Simulation summary

| Crystal | Symmetry | Functional | Result |
|---|---|---|---|
| F2GeIK | #11 | perturbation theory for the dielectric response (r2SCAN) | ε∞ (polaron model input) 3.15 |
| CaLiP | #62 | perturbation theory for the dielectric response (r2SCAN) | ε∞ (polaron model input) 7.30 |
| zinc selenogallate | #111 | perturbation theory for the dielectric response (r2SCAN) | ε∞ (polaron model input) 6.90 |
| K2SSc2Se3 | #160 | perturbation theory for the dielectric response (r2SCAN) | ε∞ (polaron model input) 5.69 |
| Br4Sb2Zn5 | #157 | perturbation theory for the dielectric response (r2SCAN) | ε∞ (polaron model input) 5.53 |
| rhombohedral cesium trichlorogermanate | - | perturbation theory for the dielectric response (r2SCAN) | ε∞ (polaron model input) 3.91 |
| Rb3LuP2 | Ibam | perturbation theory for the dielectric response (r2SCAN) | ε∞ (polaron model input) 4.81 |
| Cd4GeI4 | #82 | perturbation theory for the dielectric response (r2SCAN) | ε∞ (polaron model input) 5.88 |
| thallium hexafluorogermanate | #225 | perturbation theory for the dielectric response (r2SCAN) | ε∞ (polaron model input) 2.69 |
| SrTe4Y2 | #10 | perturbation theory for the dielectric response (r2SCAN) | ε∞ (polaron model input) 6.76 |
| kesterite Ag2GeS4Zn | #82 | r²SCAN | ε∞ (polaron model input) 6.48; static relative permittivity εs entering the polaron model 9.2 |
| MgZnSe2 | I-42d | perturbation theory for the dielectric response (r2SCAN) | ε∞ (polaron model input) 5.18 |
| Nowotny–Juza lithium zinc phosphide | - | r²SCAN | ε∞ (polaron model input) 8.77; static relative permittivity εs entering the polaron model 14.2 |
| Na2PbS2 | #164 | perturbation theory for the dielectric response (r2SCAN) | ε∞ (polaron model input) 5.75 |
| KBaP | P63/mmc | perturbation theory for the dielectric response (r2SCAN) | ε∞ (polaron model input) 6.80 |
| RbInBr3 | R-3 | perturbation theory for the dielectric response (r2SCAN) | ε∞ (polaron model input) 4.24 |